Simulation summary

Formula	Case	Functional	Remark	Result
aminated monoclinic HfO2(001), with 3.8 bridging NH2 and 3.8 bridging OH per nm²	reaction Hf(NMe2)4 → HfC8H24N4(H)* (in which the surface's O-H bond parts, with what it took from the surface in brackets; Hf(NMe2)4 = tetrakis(dimethylamido)hafnium), 1.06 nm² cell	r²SCAN+rVV10	not checked against measurements; the slab has a lower form	E(adsorbed products) − E(separated reactants), with the surface annealed -2.02 eV
bare (100) face of copper	reaction C4H9S* → C4H8 + SH* at a full inhibitor layer of butanethiol (bound by BuSH → C4H9S* + ½ H2; 5.9 per nm²), A = 1.01 nm² per cell	transition-state theory on optB88-vdW//r²SCAN+rVV10	r2SCAN+rVV10 missed its lab check on layers' densities and losses; the loss may only thin the layer; with estimated vibrations	log10(net TOF / s⁻¹) at 150 °C, without competing reactions -4.2; log10(net TOF / s⁻¹) at 250 °C, without competing reactions -0.8; log10(net TOF / s⁻¹) at 350 °C, without competing reactions 1.5; log10(net TOF / s⁻¹) at 450 °C, without competing reactions 3.1
bare TiN(100)	MoO2Cl2 adsorbed on a full inhibitor layer of butanoic acid (bound by nPrCOOH → C4H7O2* + ½ H2; 5.6 per nm²), 1.78 nm² cell, gas at 10 Pa	transition-state theory on optB88-vdW//r²SCAN+rVV10	not checked against measurements; the adsorbed precursor is ionized, so this holds only at about one per cell; with estimated vibrations	log₁₀ of the equilibrium fractional surface coverage of the undissociated molecule at 400 °C, reactions excluded -7.2
bare Ru(0001)	(2,4-dimethylpentadienyl)(ethylcyclopentadienyl)ruthenium adsorbed on a full inhibitor layer of ethanol (bound by EtOH → C2H5O* + ½ H2; 5.7 per nm²), less one molecule per cell,, 1.57 nm² cell	optB88-vdW//r²SCAN+rVV10	not checked against measurements	molecular adsorption energy (negative if bound) -0.78 eV
bare (110) face of tungsten	HfCl4 adsorbed on a full inhibitor layer of benzenethiol (bound by PhSH → C6H5S* + ½ H2; 2.0 per nm²), less one molecule per cell,, A = 1.48 nm² per cell	r²SCAN+rVV10	not checked against measurements	molecular adsorption energy (negative if bound) -3.19 eV
uncovered cubic TaN(100) in a distorted form	reaction HfCl4 → HfCl3* + Cl* at a full inhibitor layer of pyridine (bound by pyridine → C5H4N* + ½ H2; 5.2 per nm²), 1.54 nm² supercell, gas pressure 10 Pa	transition-state theory on rev-vdW-DF2//r²SCAN+rVV10	not checked against measurements; from a constrained structure, not a true saddle; the ideal slab's distortion is peculiar to this cell; the reference layer relaxed to a lower form; the top may be a constrained point on the way into the layer; with estimated vibrations	log10 of the back-reaction rate constant in s⁻¹ at 250 °C 7.6
a-SiO$_{2}$ (4.1 OH/nm²)	dicarbonyl(methylcyclopentadienyl)(nitrosyl)molybdenum adsorbed on a full inhibitor layer of (dimethylamino)trimethylsilane (bound by SiMe3(NMe2) + H* → SiC3H9* + C2H7N; 2.8 per nm²), less one molecule per cell,, 1.45 nm² supercell, gas pressure 10 Pa	transition-state theory on optB88-vdW//r²SCAN+rVV10	not checked against measurements; one patch of a glass that a learned potential made; the slab has a lower form; with estimated vibrations	log₁₀ of the equilibrium fractional surface coverage of the undissociated molecule at 250 °C, reactions excluded -5.6
a-MoO$_{3}$ surface (4.1 OH nm⁻²) representing the native oxide of molybdenum	reaction O-H* + Hf(NMe2)4 → O-Hf(NMe2)3* + HNMe2 (Hf(NMe2)4 = tetrakis(dimethylamido)hafnium) at a full inhibitor layer of bis(dimethylamino)dimethylsilane (bound by SiMe2(NMe2)2 + H* → SiC4H12N* + C2H7N; 2.0 per nm²), 1.46 nm² supercell, gas pressure 10 Pa	transition-state theory on optB88-vdW//r²SCAN+rVV10	not checked against measurements; one patch of a glass that a learned potential made; with estimated vibrations	Arrhenius activation energy for desorption of the gaseous product at 250 °C 0.92 eV; log10 of the desorption rate constant of the gaseous product in s⁻¹ at 250 °C 9.9
amorphous Al2O3 with 7.2 OH per nm²	reaction O-[C4H12NSi]* + MoO2(acac)2 → O-MoO(acac)2(O[C4H12NSi])* (MoO2(acac)2 = bis(acetylacetonato)dioxomolybdenum) at a full inhibitor layer of bis(dimethylamino)dimethylsilane (bound by SiMe2(NMe2)2 + H* → SiC4H12N* + C2H7N; 1.8 per nm²), 1.11 nm² cell, gas at 10 Pa	transition-state theory on rev-vdW-DF2//r²SCAN+rVV10	not checked against measurements; crowded by its periodic images; one patch of a glass that a learned potential made; the slab has a lower form; with estimated vibrations	log10(net TOF / s⁻¹) at 150 °C, without competing reactions -28.3; log10(net TOF / s⁻¹) at 250 °C, without competing reactions -23.8; log10(net TOF / s⁻¹) at 350 °C, without competing reactions -20.7
β-Si3N4(0001) with 6.0 Cl and 6.0 NH per nm²	reaction Cl* + Hf(NEtMe)4 → NEtMe* + HfCl(NEtMe)3 (Hf(NEtMe)4 = tetrakis(ethylmethylamido)hafnium), 1.50 nm² cell	rev-vdW-DF2//r²SCAN+rVV10	not checked against measurements	reaction energy from the separated reactants to the adsorbed products -1.36 eV; net reaction energy with reactants and products at infinite separation -0.78 eV; desorption energy E$_{des}$ of the gas-phase product 0.58 eV
wurtzite CoO(0001) with 5.7 bridging OH per nm² (a model of cobalt's native oxide)	reaction Mo(C6H6)2 → Mo(C6H6)* + C6H6, 1.40 nm² cell	optB88-vdW//r²SCAN+rVV10	r2SCAN+rVV10 missed its lab check on barriers; a lower path may exist; this method nearly closes the oxide's gap	activation barrier from the adsorbed state 0.80 eV
hydroxylated monoclinic ZrO2(-111), with 4.5 bridging OH per nm², carrying the product of O-H* + Mo(MeCp)(CO)2(NO) → O-Mo(CO)2(NO)* + MeCpH	reaction Mo(CO)2(NO)* + H2 → Mo(CO)(NO)(H2)* + CO (with further changes of bonds, with the co-reactant's H-H bond parted), A = 1.33 nm² per cell	r²SCAN+rVV10	not checked against measurements; the reference surface relaxed to a lower form	activation barrier from the adsorbed state 0.97 eV; transition-state energy relative to the separated reactants 0.90 eV; reaction energy from the separated reactants to the adsorbed products 0.84 eV
bare CoSi2(111), ending in a Si-Co-Si trilayer	MoCl5 adsorbed on a full inhibitor layer of aniline (bound by aniline → C6H6N* + H*; 3.6 per nm²), less one molecule per cell,, 1.10 nm² cell	transition-state theory on rev-vdW-DF2//r²SCAN+rVV10	not checked against measurements; with estimated vibrations	k$_{B}$ T² d ln k$_{des}$/dT for molecular desorption at 400 °C 1.71 eV; log10 of the molecular desorption rate constant in s⁻¹ at 250 °C 2.4; log10 of the molecular desorption rate constant in s⁻¹ at 400 °C 6.1; log10 of the molecular desorption rate constant in s⁻¹ at 550 °C 8.4
bare (111) face of platinum	reaction C5H4N* + H2 → pyridine + H* at a full inhibitor layer of pyridine (bound by pyridine → C5H4N* + ½ H2; 4.2 per nm²), A = 1.67 nm² per cell	RPBE//r²SCAN+rVV10	r2SCAN+rVV10 missed its lab check on layers' densities and losses	activation barrier from the adsorbed state 0.71 eV; transition-state energy relative to the separated reactants 0.79 eV; max ΔE‡ from a minimum on the path 0.50 eV; reaction energy from the separated reactants to the adsorbed products -0.19 eV; net reaction energy with reactants and products at infinite separation -0.83 eV; reaction energy including product desorption, relative to the separated reactants, with the surface annealed -0.93 eV
bare (0001) face of cobalt	reaction Si(nPr)(OMe)3 → C6H15O3Si* + H* (by C-H scission; Si(nPr)(OMe)3 = trimethoxy(propyl)silane), A = 1.47 nm² per cell	r²SCAN+rVV10	not checked against measurements	E(adsorbed products) − E(separated reactants), with the surface annealed -1.45 eV